Computed values

gas-phase dissociative ionization e⁻ + BMe3(SMe2) → BMe3 + Me2S⁺ + 2 e⁻
functional: B2GP-PLYP-D3(BJ)//ωB97X-D3(BJ)
remark: not checked against measurements
thermodynamic threshold energy at 0 K: 8.81 eV

hydroxylated β-Ga2O3(010), with 5.8 terminal OH and 5.8 bridging OH per nm², surface O atom (bonded to H and Ga, and to Ti of the adsorbate; 0.3 Å below the adsorbate-free surface's top heavy atom) beside the adsorbed product of the step O-H* + Ti(NMe2)4 → O-Ti(NMe2)3* + HNMe2, coverage 0.73 per nm²
functional: PBEsol ΔSCF on r2SCAN+rVV10 geometries
remark: its lab check passed, but had no case like this; the product may have lower forms
O 1s BE (vs. E_vac of the adsorbate-free surface, one-point calibration to experiment): 537.09 eV
O 1s core-level shift with respect to the substrate line: 1.32 eV

wurtzite AlN, N_i–Si_Al pair, charge +1, spin 1/2, about Cs symmetry, nucleus: Al with 5 N at 1.85 to 2.20 Å, 2.2 Å from the atom with the most spin, mean of 2 alike
functional: hybrid DFT (HSE06)
remark: the isotropic part lacks core polarization
principal ²⁷Al hyperfine coupling of smallest magnitude: 7.81 MHz
²⁷Al principal hyperfine constant Aii (middle in magnitude): 8.07 MHz
principal ²⁷Al hyperfine coupling of largest magnitude: 16.5 MHz

reaction Ir(C2H4)2(acac)* → Ir(C2H4)2* + acac* on Ir(111) precovered with 2.5 acac per nm², 1.61 nm² cell, acac: acetylacetonate
functional: harmonic transition-state theory on rev-vdW-DF2
remark: this method missed its lab check on clean surfaces' barriers; the barrier may be far too high, as the path may not begin at the reactant's lowest pose; may be too fast, as any rise to the separated fragments isn't counted
log10(kf/s⁻¹) at 200 °C: -5.5
log10(kf/s⁻¹) at 300 °C: -2.9
log10(kf/s⁻¹) at 400 °C: -1.1
log10(sr) at 300 °C, with sr the reactive sticking coefficient without blocking by the layer: -13.7

Ru (P63/mmc, #194), Mo_Ru + C_i defect complex, 96-site supercell
functional: PBEsol on rescaled r2SCAN geometries
remark: not checked against measurements; only an order of magnitude, with no vibrational entropy
log10 of the equilibrium association constant K = [XY]/([X][Y]) in dilute solution at 100 °C (pair and free-solute concentrations per host atom): 3.5
log10 of the equilibrium association constant K = [XY]/([X][Y]) in dilute solution at 400 °C (pair and free-solute concentrations per host atom): 2.3

reaction Al(CH3CH(CH2)CH3)2(Cp)* → Al(CH3CH(CH2)CH3)(Cp)* + CH3CH(CH2)CH3* on Al/Cu-terminated θ-CuAl2(101)
functional: RPBE//rev-vdW-DF2
remark: the reactant is unbound in this method, so this means little
activation barrier relative to the adsorbed reactant: 0.56 eV

aqueous cleavage of the Si-O bond of SiF3-OSi(OH)3 (a cluster model of SiO2) by water (helped by acetic acid), 3 further explicit waters, etchant at 1 mol/L, associative path
functional: r2SCAN-D4/SMD//B3LYP-D4
remark: this method missed its lab check
free energy of the Si–O bond-breaking transition state TS4 relative to the isolated reactants at 25 °C: 29.0 kJ mol⁻¹
free energy of the product complex with respect to the isolated reactants at 25 °C: 16.2 kJ mol⁻¹

zinc-blende GaAs, V_Ga–Si_As pair, charge -1, spin 1/2, about Cs symmetry, nucleus: As with 4 Ga at 2.45 to 2.47 Å, 4.0 Å from the atom with the most spin
functional: hybrid DFT (HSE06)
remark: this charge is never the stable one; the isotropic part lacks core polarization; in a test radical the isotropic part was over 25% off the all-electron value
smallest-magnitude principal value of the ⁷⁵As hyperfine tensor: 19.2 MHz
principal HFCC A(⁷⁵As), intermediate in magnitude: 20.3 MHz
⁷⁵As A-tensor principal value A3 (ordered by increasing magnitude): 64.6 MHz

amorphous InGaZnO4 with 6.9 OH per nm², band of the bend of OH bonded to Ga and In (mixed with the bend of OH bonded to two Zn; the 3rd highest in wavenumber of 3 such; 2 modes per cell) at the reacting site before the step O-H* + O-SiH2(NEt2)* → (O)2SiH2* + HNEt2 (earlier: SiH2(NEt2)2 binds at O-H and loses NEt2 as HNEt2), 1.2 nm² cell
functional: DFT (PBEsol)
remark: not checked against measurements; one small patch, and a learned potential made the glass; rough, from few k-points
absolute IR intensity A per cell (E ∥ surface, both directions summed): 98 km/mol

the gas-phase ion-pair formation e⁻ + TiCl(NMe2) → TiCl⁻ + NMe2⁺ (rearranged) + e⁻
functional: ωB97M-V//ωB97X-D3(BJ)
remark: not checked against measurements
thermodynamic threshold energy at 0 K: 8.09 eV

4H-SiC (P63mc, #186), vanadium incorporated on the silicon sublattice paired with chlorine incorporated on the carbon sublattice, 4H polytype, charge 0, spin 1, on the quasi-cubic site of C and the quasi-cubic site of Si, about Cs symmetry, nucleus: Si with 4 C at 1.84 to 1.90 Å, 3.16 Å from the atom with the most spin, mean of 4 alike
functional: hybrid DFT (HSE06)
remark: the isotropic part lacks core polarization
Si-29 contact hyperfine constant: -5.67 MHz
A_dip(²⁹Si) (A∥ = A_iso + 2A_dip): -0.55 MHz

hafnon (HfSiO4), La_Hf, charge 0, spin 1/2, about C1 symmetry, nucleus: O with 1 Si at 1.64 Å and 2 Hf at 2.12 to 2.27 Å, 2.7 Å from the atom with the most spin
functional: hybrid DFT (HSE06)
remark: the defect's images may have set the spin's place
smallest-magnitude principal value of the ¹⁷O hyperfine tensor: -3.14 MHz
principal component of A(¹⁷O) with the second-largest magnitude: -3.19 MHz
¹⁷O A-tensor eigenvalue of largest magnitude: -9.66 MHz
core spin-polarisation contribution to A_iso(¹⁷O): 1.53 MHz

Mo (Im-3m, #229), ordered alloy formed by replacing 1 out of every 16 Mo atoms with As, neutral Mo15As cell of symmetry Pm-3m, in tension along [100], other stresses relaxed
functional: DFT (r2SCAN)
transverse strain ε⊥ orthogonal to [010] and the load under an applied tensile strain of 13.4%: -4.0 %
transverse strain ε⊥ orthogonal to [010] and the load under an applied tensile strain of 15%: -4.6 %
transverse strain ε⊥ orthogonal to [010] and the load under an applied tensile strain of 17.5%: -5.8 %

ZnO(10-10) (wurtzite), hydroxylated, with 3.0 terminal OH/nm², 3.0 bridging OH/nm² and 3.0 H2O/nm², surface O atom (bonded to Zn, and to Si of the adsorbate; accepting an H bond from O; 0.1 Å below the adsorbate-free surface's top heavy atom) beside the adsorbed product of the step O-H* + SiH(NMe2)3 → O-SiH(NMe2)2* + HNMe2, coverage 0.75 per nm²
functional: r2SCAN+rVV10
remark: the product may have lower forms
d(O–Zn): 1.91 Å
d(O–Si_ads): 1.61 Å
hydrogen-bond distance to the H of the donor O–H group: 1.62 Å

bare GaP(110), etch step CH2F2(g) → CH2F (on 1 P) + F (on 1 Ga) (CH2F2 breaking its C-F bond), 1.25 nm² cell
functional: transition-state theory on r2SCAN+rVV10
remark: not checked against measurements
log10 of the rate in s⁻¹ at which a free site reacts over the barrier with the gas at 1 Torr, 25 °C: -6.1
log10 of the rate in s⁻¹ at which a free site reacts over the barrier with the gas at 1 Torr, 250 °C: -2.9
log10 of the rate in s⁻¹ at which a free site reacts over the barrier with the gas at 1 Torr, 600 °C: -0.9
log10 k (k in s⁻¹) at 25 °C, starting from the adsorbed state: -1.7
log10 k (k in s⁻¹) at 250 °C, starting from the adsorbed state: 4.0
log10 k (k in s⁻¹) at 600 °C, starting from the adsorbed state: 7.2

the aqueous cleavage of the In-O bond of InF2(H2O)-OIn(OH)2(H2O) (a cluster model of In2O3) by HCl, 3 further explicit waters, etchant at 1 mol/L, its parts already together, a path on which the metal first binds the new group
functional: ωB97M-V/SMD//B3LYP-D4
remark: this method missed its lab check; includes the metal's uptake of water; the metal may hold too few waters; forms with a further bridge, which can be much lower, were left out
electronic energy of transition state 1 (indium–chlorine bond formation) referenced to the infinitely separated reactants: -166.1 kJ mol⁻¹
INT electronic energy vs. separated reactants (non-water ligand added to metal, target bond unbroken): -200.3 kJ mol⁻¹
electronic energy of the indium–oxygen bond cleavage transition state (TS2) referenced to the infinitely separated reactants: -161.0 kJ mol⁻¹
E_elec(PC) rel. to isolated reactants: -173.2 kJ mol⁻¹

monoclinic ZrO2 (P21/c), N on O's site next to Ta on Zr's site, charge -1, spin 1/2, on the O site with 4 Zr at a mean 2.21 Å, about C1 symmetry, nucleus: Zr with 6 O at 2.08 to 2.29 Å and 1 N at 2.12 Å, 3.93 Å from the atom with the most spin
functional: hybrid DFT (HSE06)
remark: hardly checked against measurements for such a metal; the isotropic part lacks core polarization
anisotropic component (A∥ − A_iso)/2 of the ⁹¹Zr hyperfine tensor: -1.11 MHz

amorphous indium gallium zinc oxide with an atomic ratio of In:Ga:Zn = 2:1:2, Ga atom (bonded to 4 O at 1.80 to 1.89 Å) (the highest in coupling of 3 such), defect-free, quenched sample 6
functional: LAK on r2SCAN geometries
remark: such values missed their lab check; a learned potential made the glass
C_Q (e²qQ/h) of ⁷¹Ga: 18.0 MHz

Os2Al3 (I4/mmm, #139), free-standing [100] nanowire (d = 1.5 nm), 40 atoms per repeat, as Al24Os16
functional: DFT (r2SCAN)
remark: magnetic here, unlike the bulk, perhaps spuriously
average change in bond distances from the unrelaxed bulk cut to the optimized geometry: -0.8 %
maximum wire width measured from nucleus to nucleus: 14.5 Å

CH3CH(CH2)NCCH3 adsorbate on the Co/Si-terminated CoSi2(110) facet
functional: rev-vdW-DF2
shortest adsorbate-to-substrate C–Si bond distance: 1.94 Å
shortest adsorbate-to-substrate N–Si bond distance: 1.83 Å
shortest adsorbate-to-substrate C–Co bond distance: 1.88 Å
maximum C–C bond distance in the adsorbate: 1.53 Å
max. C-N bond length (adsorbate): 1.47 Å

polar orthorhombic (Pca21) HfO2 with Y on 3.12% of the cation sites and P on 3.12% of the cation sites, stress-free, one quasi-random Hf30YPO64 cell
functional: DFT (PBEsol)
remark: not checked against measurements
average high-frequency dielectric constant ε∞: 5.04

surface dissociation step AlH(CH3)2* + * → Al(CH3)2* + H* on Al/Ru-terminated RuAl(110)
functional: rev-vdW-DF2
remark: it probably has a faster way to split
Al-H bond length in the transition state (breaking bond): 2.46 Å
TS imaginary mode frequency with a frozen slab (absolute value): 457 1/cm
net Bader charge of the adsorbate at the transition state: 0.34 e
change in forward activation energy on including zero-point energy: -0.09 eV

RhCl3(ads) → RhCl2(ads) + Cl(ads) on Si-terminated RhSi(011), MnP structure with axes b < a < c, at an H precoverage of 15.2 nm⁻², 1.58 nm² cell
functional: r2SCAN+rVV10//rev-vdW-DF2
remark: the same calculation in rev-vdW-DF2 missed its lab check on clean surfaces' barriers; the saddle has no imaginary mode on a rigid slab
saddle-point energy with respect to the gaseous reactant: -3.00 eV
coverage-induced shift of the transition-state energy from its clean-surface value, both relative to the gas phase: 1.51 eV

Si0.5Ge0.5(100)-(2×1):Cl (one Cl per dimer atom), etch step (*Ge)(*Si)GeCl2 + H(g) → (*Si)GeHCl2 + *Ge• (H• breaking the Ge-Ge back bond; once the site has reacted with 1 Cl2), at a site with one Ge that starts bonded to Cl at 2.18, Cl at 2.27, Si at 2.44 and Ge at 2.52 Å, whose 2.52 Å bond breaks, 1.22 nm² cell
functional: HSE06-D3(BJ)//r2SCAN+rVV10
remark: this method missed its lab check on barriers; includes the strain of a crowded layer; its electronic state is in doubt; one random arrangement of the alloy; other bonds change too; semilocal DFT tends to lower or remove radicals' barriers; the saddle may be that of another motion
barrier height referenced to an intermediate: 0.28 eV
energy of the transition state with respect to the infinitely separated reactants: 0.09 eV
reverse barrier: 1.86 eV
overall energy barrier (largest rise from any state to a later one): 0.28 eV